[r2SCAN+rVV10] SrBeF4 [Fddd]: formation energy from the elements = -3.93 eV atom⁻¹
[r²SCAN] NaFeO2 [Fd-3m]: formation energy from the elements = -1.40 eV atom⁻¹ [expt.: Na2Fe2O4 (phase not stated): formation enthalpy -1330.5 kJ/mol (298 K)]
[r2SCAN+rVV10] BaMn2P2 [I4/mmm]: formation energy from the elements = -1.06 eV atom⁻¹
[r2SCAN+rVV10] RbAu2Se2 [C2/m]: formation energy from the elements = -0.46 eV atom⁻¹
[r²SCAN] barringerite (Fe2P): formation energy from the elements = -0.31 eV atom⁻¹ [expt.: formation enthalpy -160.2 kJ/mol, or -0.5535 eV/atom (298 K)]
[PBE] Th3Co4Si4 [Immm]: formation energy from the elements = -0.75 eV atom⁻¹
[r2SCAN+rVV10] Rb2TeSe4 [Cmcm]: formation energy from the elements = -0.75 eV atom⁻¹
[r²SCAN] GdCoGa5 [P4/mmm]: formation energy from the elements = -0.44 eV atom⁻¹
[r2SCAN+U] MnFeO2 [Fdd2]: formation energy from the elements = -1.66 eV atom⁻¹
[r2SCAN+U] Rb2KFeF6 [P2_1/c]: formation energy from the elements = -2.95 eV atom⁻¹
[r²SCAN] Cu2Pd4ThO8 [I4/mmm]: formation energy from the elements = -1.30 eV atom⁻¹
[r²SCAN] Hf3Te2S2Br4 [P2/m]: formation energy from the elements = -1.47 eV atom⁻¹
[r²SCAN] AgNiF3 [I4/mcm]: formation energy from the elements = -1.83 eV atom⁻¹
[PBE] BeSnO3 [R-3c]: formation energy from the elements = -1.97 eV atom⁻¹
[r²SCAN] YWCo3B4 [P21/m]: formation energy from the elements = -0.32 eV atom⁻¹
[PBE] Mg2Fe3Ge [R-3m]: formation energy from the elements = -0.07 eV atom⁻¹
[r2SCAN+rVV10] PbHfF6 [Cmme]: formation energy from the elements = -3.58 eV atom⁻¹
[r²SCAN] LiTlCl2 [Cmcm]: formation energy from the elements = -1.62 eV atom⁻¹
[r²SCAN] Fe4Co8GaGe3 [Pm-3m]: formation energy from the elements = -0.23 eV atom⁻¹
[HSE06] NaBa4Sb3O12 [Im-3m]: formation energy from the elements = -2.17 eV atom⁻¹
[HSE06] CaTaF7 [P2_1/m]: formation energy from the elements = -3.64 eV atom⁻¹
[r2SCAN+U+rVV10] CaMn2O4 [P2_1/m]: formation energy from the elements = -2.45 eV atom⁻¹
[HSE06] BaCd2As2 [I4/mmm]: formation energy from the elements = -0.69 eV atom⁻¹
[r2SCAN+U] MnVF7 [C2/m]: formation energy from the elements = -2.87 eV atom⁻¹